Computed values

When Ba2Pd6GaAs (space group R-3m, no. 166) is calculated with r2SCAN meta-GGA, the ΔHf is -0.72 eV/atom.
We ran LAK on Pd3GeSe5 (space group R3, no. 146) (remark: doubtful: it includes the strain energy of another functional's geometry) and found that its ΔHf is -0.13 eV/atom.
When Sc2S2Te (space group I4/mmm, no. 139) is calculated with DFT (PBEsol), the ΔHf is -1.39 eV/atom.
We ran r2SCAN meta-GGA on Ta2SiGe (space group Pmc21, no. 26) and found that its ΔHf is -0.21 eV/atom.
We ran DFT (PBEsol) on AuIn3As2S2 (space group P-4m2, no. 115) and found that its ΔHf is -0.23 eV/atom.
We ran r2SCAN meta-GGA on Sn2TiSe6 (space group P-31m, no. 162) (remark: doubtful: it includes the strain energy of another functional's geometry) and found that its ΔHf is -0.65 eV/atom.
When Sr4GeSeBr2 (space group P2/m, no. 10) is calculated with PET-OMAD-S (machine-learned potential), the ΔHf is -1.56 eV/atom.
We ran r²SCAN+D3(BJ) on HfZrTaSe6 (space group P3m1, no. 156) and found that its ΔHf is -1.32 eV/atom.